Simulation summary

r2SCAN-D4//ωB97X-D3(BJ) gives gaseous ZrCp(NMe2) (name: (cyclopentadienyl)(dimethylamido)zirconium) (remark: the singlet is spin-contaminated, so the true gap is probably about twice this) an electronic energy of the singlet state with respect to the triplet state of 0.14 eV.
PBE0-D3(BJ)//ωB97X-D3(BJ) predicts that gaseous RuMe2 (name: dimethylruthenium) (remark: the singlet is spin-contaminated, so the true gap is probably about twice this) has an electronic energy of the singlet state with respect to the triplet state of 0.35 eV.
r2SCAN-D4//ωB97X-D3(BJ) gives gaseous Mo(EtCp)2 (name: bis(ethylcyclopentadienyl)molybdenum) (remark: the singlet is spin-contaminated, so the true gap is probably about twice this) an electronic energy of the singlet state with respect to the triplet state of 0.30 eV.
ωB97M-V//ωB97X-D3(BJ) gives gaseous OsH2 (name: osmium dihydride) (remark: the singlet is spin-contaminated, so the true gap is probably about twice this) an electronic energy of the singlet state with respect to the triplet state of 0.34 eV.
r2SCAN-D4//ωB97X-D3(BJ) gives gaseous MoF2(NH2)⁻ (triplet, anion of: amidodifluoromolybdenum) (remark: the singlet is spin-contaminated, so the true gap is probably about twice this; a ground state's spin is unsure) an electronic energy of the singlet state with respect to the triplet state of 0.30 eV.
PBE0-D3(BJ)//ωB97X-D3(BJ) gives gaseous TaMeCl2 (name: dichloro(methyl)tantalum) (remark: the singlet is spin-contaminated, so the true gap may differ much; a ground state's spin is unsure) an electronic energy of the singlet state with respect to the triplet state of 0.09 eV.
B2GP-PLYP-D3(BJ)//ωB97X-D3(BJ) gives gaseous VO2⁻ (triplet, anion of: vanadium dioxide) (remark: the singlet is spin-contaminated, so the true gap is probably about twice this) an electronic energy of the singlet state with respect to the triplet state of 0.18 eV.
ωB97M-V//ωB97X-D3(BJ) gives gaseous PdBr⁺ (triplet, cation of: palladium monobromide) (remark: the singlet is spin-contaminated, so the true gap is probably about twice this) an electronic energy of the singlet state with respect to the triplet state of 0.10 eV.
PBE0-D3(BJ)//ωB97X-D3(BJ) predicts that gaseous SeCl⁺ (triplet, cation of: selenium monochloride) (remark: the singlet is spin-contaminated, so the true gap is probably about twice this) has an electronic energy of the singlet state with respect to the triplet state of 0.32 eV.
ωB97M-V//ωB97X-D3(BJ) gives gaseous MoCl4(OH)⁻ (triplet, anion of: tetrachloro(hydroxo)molybdenum) (remark: the singlet is spin-contaminated, so the true gap is probably about twice this) an electronic energy of the singlet state with respect to the triplet state of 0.36 eV.
r2SCAN-D4//ωB97X-D3(BJ) predicts that gaseous IrS⁻ (triplet, anion of: iridium monosulfide) (remark: the singlet is spin-contaminated, so the true gap is probably about twice this) has an electronic energy of the singlet state with respect to the triplet state of 0.19 eV.
B2GP-PLYP-D3(BJ)//ωB97X-D3(BJ) gives gaseous TiClBr (name: bromochlorotitanium) (remark: the singlet is spin-contaminated, so the true gap is probably about twice this) an electronic energy of the singlet state with respect to the triplet state of 0.45 eV.
PBE0-D3(BJ)//ωB97X-D3(BJ) predicts that gaseous VCl2⁺ (triplet, cation of: vanadium dichloride) (remark: the singlet is spin-contaminated, so the true gap is probably about twice this) has an electronic energy of the singlet state with respect to the triplet state of 0.37 eV.
B2GP-PLYP-D3(BJ)//ωB97X-D3(BJ) gives gaseous Mo(NtBu)Cl2 (name: (tert-butylimido)dichloromolybdenum) (remark: the singlet is spin-contaminated, so the true gap is probably about twice this) an electronic energy of the singlet state with respect to the triplet state of 0.13 eV.
PBE0-D3(BJ)//ωB97X-D3(BJ) gives gaseous Si2 (name: disilicon) (remark: the singlet is spin-contaminated, so the true gap is probably about twice this) an electronic energy of the singlet state with respect to the triplet state of 0.20 eV.
PBE0-D3(BJ)//ωB97X-D3(BJ) predicts that gaseous Rh(OH) (name: hydroxorhodium) (remark: the singlet is spin-contaminated, so the true gap is probably about twice this) has an electronic energy of the singlet state with respect to the triplet state of 0.28 eV.
r2SCAN-D4//ωB97X-D3(BJ) gives gaseous TaBr (name: tantalum monobromide) (remark: the singlet is spin-contaminated, so the true gap is probably about twice this; a ground state's spin is unsure) an electronic energy of the singlet state with respect to the triplet state of -0.02 eV.
B2GP-PLYP-D3(BJ)//ωB97X-D3(BJ) gives gaseous TiCl(NH3)⁻ (triplet, anion of: amminechlorotitanium) (remark: the singlet is spin-contaminated, so the true gap is probably about twice this) an electronic energy of the singlet state with respect to the triplet state of 0.45 eV.
PBE0-D3(BJ)//ωB97X-D3(BJ) predicts that gaseous SF⁺ (triplet, cation of: sulfur monofluoride) (remark: the singlet is spin-contaminated, so the true gap is probably about twice this) has an electronic energy of the singlet state with respect to the triplet state of 0.38 eV.
PBE0-D3(BJ)//ωB97X-D3(BJ) predicts that gaseous Ni(NMe2)2 (name: bis(dimethylamido)nickel) (remark: the singlet is spin-contaminated, so the true gap may differ much; a ground state's spin is unsure) has an electronic energy of the singlet state with respect to the triplet state of 0.14 eV.
ωB97M-V//ωB97X-D3(BJ) predicts that gaseous Ru(CO)(PH3) (name: carbonyl(phosphine)ruthenium) (remark: a ground state's spin is unsure) has an electronic energy of the singlet state with respect to the triplet state of 0.10 eV.
ωB97M-V//ωB97X-D3(BJ) gives gaseous SnF⁻ (triplet, anion of: tin monofluoride) (remark: the singlet is spin-contaminated, so the true gap is probably about twice this) an electronic energy of the singlet state with respect to the triplet state of 0.18 eV.
ωB97M-V//ωB97X-D3(BJ) predicts that gaseous Zr(OMe)⁻ (triplet, anion of: methoxozirconium) (remark: the singlet is spin-contaminated, so the true gap is probably about twice this) has an electronic energy of the singlet state with respect to the triplet state of 0.31 eV.
r2SCAN-D4//ωB97X-D3(BJ) gives gaseous NO⁻ (triplet, anion of: nitric oxide) (remark: the singlet is spin-contaminated, so the true gap is probably about twice this) an electronic energy of the singlet state with respect to the triplet state of 0.38 eV.